DFT results

## InAlTe2 [R3m]
LDA results
DOS within ~0.2 eV of E$_F$: 0.220 states/eV per atom
average Fermi velocity: 5.669 10⁵ m/s

## Nb$_3$GaN [Cmcm, #63], +1.6% biaxial strain in the (001) plane
GGA-PBEsol results
DOS within ~0.2 eV of E$_F$: 0.501 states/eV per atom
ΔE vs. the undeformed cell: 8.338 meV per atom
⟨σ$_∥$⟩ (tension positive): 5.742 GPa

## Cs$_2$CuTe$_2$ [C2/m, #12], on the lattice of Cs2PdTe2
vdW-DF results
DOS within ~0.2 eV of E$_F$: 0.453 states/eV per atom

## Lu2WMo [P4mm]
GGA-PBEsol results
DOS within ~0.2 eV of E$_F$: 0.799 states/eV per atom
average Fermi velocity: 3.486 10⁵ m/s

## HfScAl [P6$_3$/mmc, #194]
TPSS results
DOS within ~0.2 eV of E$_F$: 1.513 states/eV per atom

## SnZn$_4$SSe$_4$ [R3m, #160]
HSE06 results
DOS within ~0.2 eV of E$_F$: 0.104 states/eV per atom

## zirconium disilicide [Cmcm, #63], +1.5% uniaxial strain along [100]
GGA-PBEsol results
remark: doubtful: the k-mesh, or the interpolation on it, may be too coarse
DOS within ~0.2 eV of E$_F$: 0.244 states/eV per atom

## Ag3In2 [P-3m1]
r2SCAN-L results
DOS within ~0.2 eV of E$_F$: 0.266 states/eV per atom